Simulation summary

Within PET-MAD-S 1.6 (machine-learned potential), the (101) Sc3Ru2Ga surface (P4/mmm, #123) (12.2 Å slab) is found to have an E_surf of 2.20 J/m2.
Within hybrid DFT (HSE06), the (110) VCr3 surface (Cmcm, #63) (9.3 Å slab) (remark: doubtful: it includes the strain energy of another functional's geometry) is found to have an E_surf of 3.60 J/m2.
Within BEEF-vdW, the (110) surface of TiMn2Sb (Fm-3m) (6.4 Å film) (remark: doubtful: it includes the strain energy of another functional's geometry) is found to have an E_surf of 1.65 J/m2.
Within DFT (LDA), the (111) MoCr surface (Fd-3m, #227) (13.8 Å slab) (remark: doubtful: it includes the strain energy of another functional's geometry) is found to have an E_surf of 3.38 J/m2.
the (010) Eu2CN2Cl2 surface (C2/m, #12) (10.3 Å slab) was studied in HSE12 (remark: doubtful: it includes the strain energy of another functional's geometry), where its E_surf equals 0.42 J/m2.
the (100) Rb4OBr2 surface (I4/mmm, #139) (8.1 Å slab) was studied in DFT (r2SCAN), where its E_surf equals 0.18 J/m2.
Within DFT (r2SCAN), the (11-20) Ni2CuAl4 surface (R-3m, #166) (4.1 Å slab) is found to have an E_surf of 1.57 J/m2.
Within PET-OMAD-S (machine-learned potential), the (11-20) Cs2TcF6 surface (P-3m1, #164) (12.4 Å slab) is found to have an E_surf of 0.26 J/m2.